Simulation summary

compound  space group  theory  bulk modulus [GPa]
KLuO2  P63/mmc, #194  optPBE-vdW  91
Sc2PdAl6  P-3m1  PBEsol  95
ScAsO3  R3m, #160  PBEsol  90
Lu2AlGaW2O12  P-3  PET-OMAD-S (machine-learned potential)  88
TiPt2S2Se4  P3m1, #156  rVV10  45
ordered Cd0.25Hg0.5Zn0.25Te  I-4, #82  MACE-MPA-0 (machine-learned potential)  36
GaAl6As5P2  R3m  PBEsol  76
AgZn2AlSe4  I-42m  PET-OMAD-S (machine-learned potential)  61
ordered Hg0.25Zn0.75S0.75Se0.25  P3m1, #156  Stillinger-Weber (force field)  82
LiZnGe  F-43m, #216  HSE06  46
W2MoCr  Fm-3m, #225  PBEsol  300
In2PbBr6  R3, #146  LDA  11
RbH2PO3S  Cm  PBEsol  25
MgAl2Se4  Fd-3m  MACE-MPA-0 (machine-learned potential)  65
Cd6ZnS7  R3m, #160  PBEsol  63
Pd7Cd  Fm-3m, #225  PET-MAD-S 1.6 (machine-learned potential)  159